[PBE+D3(BJ)] VPtTe4 (P2/m), -3% biaxial strain in the (100) plane: longest distance from Te to its first shell of neighbours = 2.729 Å, strain normal to the (100) plane = 4.048 %
[DFT (PBE)] Bi4GeSnTe8 (C2/m, No. 12), -0.75% (001) biaxial strain: longest distance from Te to its first shell of neighbours = 3.376 Å